At the r2SCAN+U level, ScCoAg₂F₇ (space group Imma, no. 74) shows a cobalt electric field gradient (V_zz) of -9.96 ×10²¹ V/m², a quadrupole asymmetry parameter for cobalt of 0.01, a magnitude of the Co quadrupole coupling constant of 101 MHz, a frequency of the uppermost Co NQR line of 21.7 MHz, a scandium electric field gradient (V_zz) of 2.90 ×10²¹ V/m² and a quadrupole asymmetry parameter for scandium of 0.43.

According to r²SCAN, UAcLiO₅ (space group C2/c, no. 15) has a uranium electric field gradient (V_zz) of 42.5 ×10²¹ V/m² and a quadrupole asymmetry parameter for uranium of 0.77.

At the r2SCAN+rVV10 level, CaTlAsI₆ (space group P312, no. 149) shows a thallium electric field gradient (V_zz) of -1.30 ×10²¹ V/m², a quadrupole asymmetry parameter for thallium of 0.00, a calcium electric field gradient (V_zz) of 0.46 ×10²¹ V/m², a quadrupole asymmetry parameter for calcium of 0.00, a magnitude of the Ca quadrupole coupling constant of 0.455 MHz and a frequency of the uppermost Ca NQR line of 0.097 MHz.

According to r2SCAN+rVV10, In₂BeBr₄ (space group P2₁/m, no. 11) has a beryllium electric field gradient (V_zz) of -0.024 ×10²¹ V/m², a quadrupole asymmetry parameter for beryllium of 0.64, a magnitude of the Be quadrupole coupling constant of 0.030 MHz and a frequency of the uppermost Be NQR line of 0.016 MHz.